Computed values

PBEsol run on ScTiCo2 in Fm-3m, (110) facet, slab thickness = 6.4 Å finished: electron work function = 4.1 eV
r2SCAN run on Ru2NiCuAl4 in I4mm, (100) facet, slab thickness = 4.0 Å finished: electron work function = 4.8 eV
LDA run on Y5PtAu4 in P4/mmm, (110) facet, slab thickness = 10.0 Å finished: electron work function = 2.9 eV
PBEsol run on La3ZnIn2 in P4/mmm, (110) facet, slab thickness = 8.0 Å finished: electron work function = 3.2 eV
WC run on MgZrAl in P-62m, (10-10) facet, slab thickness = 13.6 Å finished: electron work function = 3.4 eV
PBEsol run on Ag2CuSnSe4 in I-42m, (100) facet, slab thickness = 8.5 Å finished: electron work function = 5.0 eV
vdW-DF3-opt2 run on LaRh2P2 in P4/nmm, (100) facet, slab thickness = 12.5 Å finished: electron work function = 4.1 eV
MVS run on IrSF, Pb_Ir in a sheet, substituted fraction x = 1/12 finished: electron work function = 6.0 eV
optB88-vdW run on Mg8ScPt6 in R-3, (10-11) facet, slab thickness = 12.3 Å finished: electron work function = 3.8 eV
PBEsol run on Hf2Mn3Fe in P63/mmc, (10-10) facet, slab thickness = 4.2 Å finished: electron work function = 3.8 eV
r2SCAN run on NiSn, (11-20) film, about 14 Å thick, with Sb for the outermost Sn finished: electron work function = 4.8 eV
LDA run on Y3AlN in Cmcm, (110) surface, 10.2 Å film finished: electron work function = 2.9 eV
PBEsol run on Co2Pt3Ni in P-3m1, (0001) facet, slab thickness = 12.9 Å finished: electron work function = 5.2 eV
PBEsol run on Ca2Ni2Ge, (100) thin film, approximately 9 Å thick, indexed in the ordered unit cell, with Sr on the outermost Ca sites finished: electron work function = 2.4 eV
r2SCAN+D4 run on Mg3Au2In in P4/mmm, (101) facet, slab thickness = 9.5 Å finished: electron work function = 3.9 eV
r2SCAN+SOC run on LaYBiTe in R3m, (11-20) facet, slab thickness = 4.5 Å finished: electron work function = 3.0 eV
HISS run on Sc2PdSi2, (100) thin film, approximately 13 Å thick, indexed in the ordered unit cell, with Lu on the outermost Sc sites finished: electron work function = 3.4 eV
r2SCAN run on Co2Cu2Al in R-3m, (10-11) facet, slab thickness = 4.4 Å (remark: doubtful) finished: electron work function = 4.2 eV
EV93 run on Y4RuCu3, (110) thin film, thickness ~7 Å, Zn replacing the outermost Cu atoms finished: electron work function = 3.1 eV
EV93 run on Y2SnC in P63/mmc, (11-20) facet, slab thickness = 3.6 Å (remark: doubtful) finished: electron work function = 2.2 eV
r2SCAN run on ScRu4Sn6 in I-42m, (001) surface, 14.6 Å film finished: electron work function = 4.7 eV
vdW-DF-cx run on Au4Cu2Zn3, (001) film, about 12 Å thick (on the ordered crystal's own axes) finished: electron work function = 4.5 eV
r2SCAN run on CuAu5Sn4 in I4, (110) facet, slab thickness = 17.8 Å finished: electron work function = 4.4 eV
BEEF-vdW run on SrAg5In in I-4m2, (100) facet, slab thickness = 10.8 Å finished: electron work function = 4.2 eV
rev-vdW-DF2 run on RuWO5 in Pmma, (100) facet, slab thickness = 3.8 Å finished: electron work function = 5.0 eV
r2SCAN run on CaIrGaAl in C2/m, (001) facet, slab thickness = 7.1 Å finished: electron work function = 4.0 eV
MS0 run on CaMgGa2Al in I-4m2, (100) facet, slab thickness = 6.4 Å finished: electron work function = 3.8 eV
PBEsol run on NbNi4 in Imma, (001) facet, slab thickness = 12.2 Å finished: electron work function = 4.9 eV
PBEsol run on Sr2CoCuP2 in P-6m2, (11-20) facet, slab thickness = 7.8 Å finished: electron work function = 3.2 eV
PBEsol run on Ca2Pd2Au3 in C2/m, (001) surface, 6.4 Å film finished: electron work function = 4.5 eV
HSE06 run on CaY4Pt5 in P4/mmm, (101) facet, slab thickness = 6.8 Å finished: electron work function = 3.5 eV
MVS run on BaMgPt2Al in I-4m2, (100) facet, slab thickness = 8.6 Å finished: electron work function = 3.3 eV